first transition state in the aqueous cleavage of the Si-Si bond of Si(OSiH3)2(SiH3)-SiH3 (a cluster model of silicon under its native oxide) by HF, 3 further explicit waters, etchant at 1 mol/L, associative path; at this point: Si-F forms and 2 H transfers | ωB97M-V/SMD//B3LYP-D4 | Wiberg bond index of the Si–Si bond to the leaving group 0.93 | net atomic charge of the silicon centre from intrinsic atomic orbitals 1.07 e | IAO partial charge of the leaving silicon atom 0.33 e | Si-F Wiberg bond order (forming bond) 0.31
first transition state in the aqueous cleavage of the Si-Si bond of Si(OH)3-SiH3 (a cluster model of silicon) by water (helped by H3PO4), 3 further explicit waters, etchant at 1 mol/L, associative path; at this point: Si-O forms | ωB97M-V/SMD//B3LYP-D4 | Wiberg bond index of the Si–Si bond to the leaving group 0.86 | net atomic charge of the silicon centre from intrinsic atomic orbitals 1.54 e | IAO partial charge of the leaving silicon atom 0.23 e | Si-O Wiberg bond order (forming bond) 0.22
second transition state in the aqueous cleavage of the Si-Si bond of Si(SiH3)F2-SiH3 (a cluster model of silicon) by water (helped by H3PO4), 3 further explicit waters, etchant at 1 mol/L, associative path; at this point: Si-Si breaks and 2 H transfers | ωB97M-V/SMD//B3LYP-D4 | Wiberg bond index of the Si–Si bond to the leaving group 0.15 | net atomic charge of the silicon centre from intrinsic atomic orbitals 1.57 e | IAO partial charge of the leaving silicon atom -0.25 e
first intermediate in the aqueous cleavage of the Si-Si bond of Si(SiH3)(OH)2-SiH3 (a cluster model of silicon) by F⁻, 3 further explicit waters, etchant at 1 mol/L, associative path; at this point: adduct | ωB97M-V/SMD//B3LYP-D4 | Wiberg bond index of the Si–Si bond to the leaving group 0.90 | net atomic charge of the silicon centre from intrinsic atomic orbitals 1.15 e | IAO partial charge of the leaving silicon atom 0.29 e | Wiberg bond index (WBI) for the new Si-F bond 0.40
second intermediate in the aqueous cleavage of the Si-Si bond of Si(OH)3-SiH2OH (a cluster model of silicon) by water, 3 further explicit waters, in pure water, associative path; at this point: adduct | ωB97M-V/SMD//B3LYP-D4 | Wiberg bond index of the Si–Si bond to the leaving group 0.86 | net atomic charge of the silicon centre from intrinsic atomic orbitals 1.48 e | IAO partial charge of the leaving silicon atom 0.75 e
first transition state in the aqueous oxidation of the Si-Si bond of SiH2(OH)-SiH3 (a cluster model of silicon) by peracetic acid, 3 further explicit waters, etchant at 1 mol/L, multistep oxidation; at this point: Si-O forms and 2 H transfers | ωB97M-V/SMD//B3LYP-D4 | Wiberg bond index of the Si–Si bond to the leaving group 0.95 | net atomic charge of the silicon centre from intrinsic atomic orbitals 0.85 e | IAO partial charge of the leaving silicon atom 0.33 e | Si-O Wiberg bond order (forming bond) 0.36
second transition state in the aqueous cleavage of the Si-Si bond of Si(OH)F2-SiH3 (a cluster model of silicon) by OH⁻, 3 further explicit waters, etchant at 1 mol/L, associative path; at this point: Si-Si breaks and H transfer | ωB97M-V/SMD//B3LYP-D4 | Wiberg bond index of the Si–Si bond to the leaving group 0.24 | net atomic charge of the silicon centre from intrinsic atomic orbitals 1.96 e | IAO partial charge of the leaving silicon atom -0.24 e
the second transition state in the aqueous oxidation of the Si-Si bond of SiH2-SiH2 in the ring SiH2(SiH2)3 (a cluster model of amorphous silicon) by peracetic acid, 3 further explicit waters, etchant at 1 mol/L, multistep oxidation; at this point: Si-O forms, Si-Si breaks, O-O breaks and 2 H transfers | ωB97M-V/SMD//B3LYP-D4 | Wiberg bond index of the Si–Si bond to the leaving group 0.77 | net atomic charge of the silicon centre from intrinsic atomic orbitals 0.14 e | IAO partial charge of the leaving silicon atom 0.54 e | Si-O Wiberg bond order (forming bond) 0.12
second transition state in the aqueous oxidation of the Si-Si bond of Si(SiH3)(OH)2-SiH3 (a cluster model of silicon) by H2O2 with HF, 3 further explicit waters, etchant at 1 mol/L, its parts already together, multistep oxidation; at this point: Si-O forms, Si-Si breaks, O-O breaks and 2 H transfers | ωB97M-V/SMD//B3LYP-D4 | Wiberg bond index of the Si–Si bond to the leaving group 0.69 | net atomic charge of the silicon centre from intrinsic atomic orbitals 1.24 e | IAO partial charge of the leaving silicon atom 0.31 e
the first transition state in the aqueous oxidation of the Si-Si bond of SiH2(OH)-SiH2CH3 (a cluster model of carbon-doped silicon) by HO2⁻, 3 further explicit waters, etchant at 1 mol/L, multistep oxidation; at this point: Si-O forms | ωB97M-V/SMD//B3LYP-D4 | Wiberg bond index of the Si–Si bond to the leaving group 0.95 | net atomic charge of the silicon centre from intrinsic atomic orbitals 0.84 e | IAO partial charge of the leaving silicon atom 0.58 e | Si-O Wiberg bond order (forming bond) 0.20
third transition state in the aqueous cleavage of the Si-Si bond of SiH2(OH)-Si(OH)3 (a cluster model of silicon) by HF2⁻, 3 further explicit waters, etchant at 1 mol/L, associative path; at this point: Si-Si breaks | ωB97M-V/SMD//B3LYP-D4 | Wiberg bond index of the Si–Si bond to the leaving group 0.21 | net atomic charge of the silicon centre from intrinsic atomic orbitals 1.38 e | IAO partial charge of the leaving silicon atom 0.92 e
first intermediate in the aqueous oxidation of the Si-Si bond of SiF3-SiH3 (a cluster model of silicon) by H2O2, 3 further explicit waters, etchant at 1 mol/L, multistep oxidation; at this point: adduct | ωB97M-V/SMD//B3LYP-D4 | Wiberg bond index of the Si–Si bond to the leaving group 0.90 | net atomic charge of the silicon centre from intrinsic atomic orbitals 1.65 e | IAO partial charge of the leaving silicon atom 0.32 e | Wiberg bond index (WBI) for the new Si-O bond 0.34
first transition state in the aqueous oxidation of the Si-Si bond of Si(OH)2F-SiH3 (a cluster model of silicon) by H2O2, 3 further explicit waters, etchant at 1 mol/L, multistep oxidation; at this point: Si-O forms and H transfer | ωB97M-V/SMD//B3LYP-D4 | Wiberg bond index of the Si–Si bond to the leaving group 0.89 | net atomic charge of the silicon centre from intrinsic atomic orbitals 1.54 e | IAO partial charge of the leaving silicon atom 0.30 e | Si-O Wiberg bond order (forming bond) 0.35
the second transition state in the aqueous oxidation of the Si-Si bond of SiH3-SiH3 (a cluster model of silicon) by H2O2 with F⁻, 3 further explicit waters, etchant at 1 mol/L, its parts already together, multistep oxidation; at this point: Si-O forms, Si-Si breaks, O-O breaks and H transfer | ωB97M-V/SMD//B3LYP-D4 | Wiberg bond index of the Si–Si bond to the leaving group 0.74 | net atomic charge of the silicon centre from intrinsic atomic orbitals 0.65 e | IAO partial charge of the leaving silicon atom 0.32 e
first transition state in the aqueous cleavage of the Si-Si bond of Si(OH)3-SiH3 (a cluster model of silicon) by OH⁻ with N(CH3)4⁺, 3 further explicit waters, etchant at 1 mol/L, its parts already together, associative path; at this point: Si-O forms | ωB97M-V/SMD//B3LYP-D4 | Wiberg bond index of the Si–Si bond to the leaving group 0.88 | net atomic charge of the silicon centre from intrinsic atomic orbitals 1.53 e | IAO partial charge of the leaving silicon atom 0.26 e | Si-O Wiberg bond order (forming bond) 0.19
first transition state in the aqueous oxidation of the Si-Si bond of SiH2(OH)-SiH2F (a cluster model of silicon) by HO2⁻, 3 further explicit waters, etchant at 1 mol/L, multistep oxidation; at this point: Si-O forms and 2 H transfers | ωB97M-V/SMD//B3LYP-D4 | Wiberg bond index of the Si–Si bond to the leaving group 0.92 | net atomic charge of the silicon centre from intrinsic atomic orbitals 0.78 e | IAO partial charge of the leaving silicon atom 0.84 e
second transition state in the aqueous oxidation of the Si-Si bond of Si(SiH3)(OH)2-SiH3 (a cluster model of silicon) by H2O2, 3 further explicit waters, etchant at 1 mol/L, multistep oxidation; at this point: H transfer | ωB97M-V/SMD//B3LYP-D4 | Wiberg bond index of the Si–Si bond to the leaving group 0.88 | net atomic charge of the silicon centre from intrinsic atomic orbitals 1.10 e | IAO partial charge of the leaving silicon atom 0.29 e
first intermediate in the aqueous oxidation of the Si-Si bond of Si(OH)3-SiH2OH (a cluster model of silicon) by HO2⁻, 3 further explicit waters, etchant at 1 mol/L, multistep oxidation; at this point: with the bond whole | ωB97M-V/SMD//B3LYP-D4 | Wiberg bond index of the Si–Si bond to the leaving group 0.85 | net atomic charge of the silicon centre from intrinsic atomic orbitals 1.46 e | IAO partial charge of the leaving silicon atom 0.75 e
first intermediate in the aqueous cleavage of the Si-Si bond of SiH2(OH)-Si(SiH3)2GeH3 (a cluster model of SiGe) by F⁻, 3 further explicit waters, etchant at 1 mol/L, associative path; at this point: adduct | ωB97M-V/SMD//B3LYP-D4 | Wiberg bond index of the Si–Si bond to the leaving group 0.89 | net atomic charge of the silicon centre from intrinsic atomic orbitals 0.97 e | IAO partial charge of the leaving silicon atom -0.19 e | Wiberg bond index (WBI) for the new Si-F bond 0.36
the second transition state in the aqueous cleavage of the Si-Si bond of SiH(GeH3)2-SiH3 (a cluster model of SiGe) by OH⁻, 3 further explicit waters, etchant at 1 mol/L, associative path; at this point: Si-Si breaks | ωB97M-V/SMD//B3LYP-D4 | Wiberg bond index of the Si–Si bond to the leaving group 0.33 | net atomic charge of the silicon centre from intrinsic atomic orbitals 0.63 e | IAO partial charge of the leaving silicon atom -0.16 e
intermediate in the aqueous cleavage of the Si-Si bond of SiH-Si under the dimer of a nine-atom cage cut from Si(100) and capped with H (a cluster model of silicon) by HF2⁻, 3 further explicit waters, etchant at 1 mol/L, direct path with no adduct; at this point: with the bond broken and a new group on the center | ωB97M-V/SMD//B3LYP-D4 | Wiberg bond index of the Si–Si bond to the leaving group 0.05 | net atomic charge of the silicon centre from intrinsic atomic orbitals 0.72 e | IAO partial charge of the leaving silicon atom -0.26 e | Wiberg bond index (WBI) for the new Si-F bond 0.55
the first transition state in the aqueous cleavage of the Si-Si bond of SiF-Si at a corner of a ten-atom cage cut from silicon and capped with H, as on a (111) face (a cluster model of silicon) by F⁻, 3 further explicit waters, etchant at 1 mol/L, associative path; at this point: Si-F forms | ωB97M-V/SMD//B3LYP-D4 | Wiberg bond index of the Si–Si bond to the leaving group 0.95 | net atomic charge of the silicon centre from intrinsic atomic orbitals 0.69 e | IAO partial charge of the leaving silicon atom 0.20 e | Si-F Wiberg bond order (forming bond) 0.17
intermediate in the aqueous cleavage of the Si-Si bond of Si(OH)3-SiH3 (a cluster model of silicon) by OH⁻, 4 further explicit waters, etchant at 1 mol/L, associative path; at this point: adduct | ωB97M-V/SMD//B3LYP-D4 | Wiberg bond index of the Si–Si bond to the leaving group 0.85 | net atomic charge of the silicon centre from intrinsic atomic orbitals 1.52 e | IAO partial charge of the leaving silicon atom 0.24 e
first intermediate in the aqueous cleavage of the Si-Si bond of Si(OH)3-SiH3 (a cluster model of silicon) by HF2⁻ with NH4⁺, 3 further explicit waters, etchant at 1 mol/L, its parts already together, associative path; at this point: adduct | ωB97M-V/SMD//B3LYP-D4 | Wiberg bond index of the Si–Si bond to the leaving group 0.86 | net atomic charge of the silicon centre from intrinsic atomic orbitals 1.57 e | IAO partial charge of the leaving silicon atom 0.25 e | Wiberg bond index (WBI) for the new Si-F bond 0.44